gas-phase reaction Al(C2H5)2(dmap) → Al(CH3N(CH3)CHCH(CH3)O)(C2H5) + C2H6, dmap: 1-dimethylamino-2-propoxide | r²SCAN-D4//PBE0-D3(BJ) (remark: the same calculation in ωB97M-V missed its lab check on main-group barriers) | activation enthalpy at 298 K (one step) 233.0 kJ/mol
gas-phase ligand exchange Mo(CH2CHCH2)Cp(CO)2 + SiH2Cl2 → MoCpCl(CO)2 + SiH2ClCH2CHCH2 | r²SCAN-D4//ωB97X-D3(BJ) (remark: not checked against measurements; part of the path wasn't followed, so the barrier may be higher) | activation enthalpy at 298 K (from separated reactants, singlet path) 143.0 kJ/mol
gas-phase reaction TiCl3(NHiPr) → TiHCl3 + HN=CMe2 | ωB97M-V//PBE0-D3(BJ) (remark: not checked against measurements; the saddle lies below the separated products) | activation enthalpy at 298 K (one step) 167.3 kJ/mol | Gibbs energy of activation at 298 K and 1 bar (one step) 169 kJ/mol | Gibbs energy of activation at 500 K and 1 bar (one step) 169 kJ/mol | Gibbs energy of activation at 700 K and 1 bar (one step) 170 kJ/mol
the gas-phase reaction MoCl5 + Si(OH)2(OSiH3)2 → Mo(OSi(OH)(OSiH3)2)Cl4 + HCl, second reactant: a molecular model of a geminal silanol; surface modeled: silica | PW6B95-D3(BJ)//ωB97X-D3(BJ) (remark: not checked against measurements) | activation enthalpy at 298 K (from separated reactants, doublet path) -7.5 kJ/mol
gas-phase reaction Ba(OtBu)2 → Ba(OH)(OtBu) + Me2C=CH2 | r²SCAN-D4//PBE0-D3(BJ) (remark: not checked against measurements) | activation enthalpy at 298 K (one step) 247.8 kJ/mol
the gas-phase reaction Rh(Me-amd)(C2H4)2 + H2 → RhH(C2H4)2 + HMe-amd, Me-amd: N,N'-dimethylacetamidinato | PBE0-D3(BJ) (remark: not checked against measurements; the saddle lies below the separated products; oxidative addition wasn't searched) | activation enthalpy at 298 K (one step, from separated reactants) 57.0 kJ/mol | activation entropy at 298 K and 1 bar (one step, from separated reactants) -141 J/(mol K)
the gas-phase reaction cyclo[CHCHCHCHCHCHCHCH] → cyclo[CCHCHCCHCHCHCH] + H2 | r²SCAN+rVV10//PBE0-D3(BJ) (remark: the same calculation in ωB97M-V missed its lab check on main-group barriers) | activation enthalpy at 298 K (one step) 433.7 kJ/mol
gas-phase reaction HfCp2Cl2 + Si(OH)2(OSiH3)2 → Hf(OSi(OH)(OSiH3)2)CpCl2 + CpH, second reactant: a molecular model of a geminal silanol; surface modeled: silica | PW6B95-D3(BJ)//ωB97X-D3(BJ) (remark: not checked against measurements) | activation enthalpy at 298 K (from separated reactants, singlet path) 39.4 kJ/mol
gas-phase protolysis Pt(CH3)2(cod) + HI → Pt(CH3)(cod)I + CH4, cod: 1,5-cyclooctadiene | ωB97M-V//ωB97X-D3(BJ) (remark: this method missed its lab check on activation energies) | activation enthalpy at 298 K (from separated reactants, singlet path) 26.2 kJ/mol
the gas-phase reaction RuO4 + Si(CH3)(OSiH3)3 → RuO3(OSi(OSiH3)3)(CH3), second reactant: a molecular model of a methyl; surface modeled: a low-k organosilicate | ωB97M-V//ωB97X-D3(BJ) (remark: not checked against measurements; spin-contaminated) | activation enthalpy at 298 K (from separated reactants, singlet path) 232.7 kJ/mol
gas-phase reaction BEt3 + H2O → BEt2(OH) + C2H6 | PBE0-D3(BJ) (remark: not checked against measurements; the barrier from the reactants' complex may be much higher) | activation enthalpy at 298 K (one step, from separated reactants) 75.5 kJ/mol | activation entropy at 298 K and 1 bar (one step, from separated reactants) -157 J/(mol K)
gas-phase oxidative insertion of Rh(Me-amd)(CO)₂ into SiH₄ to form RhH(Me-amd)(SiH₃)(CO)₂, Me-amd: N,N'-dimethylacetamidinate | PBE0-D3(BJ)//ωB97X-D3(BJ) (remark: the same calculation in ωB97M-V missed its lab check on activation energies) | activation enthalpy at 298 K (from separated reactants, singlet path) 38.5 kJ/mol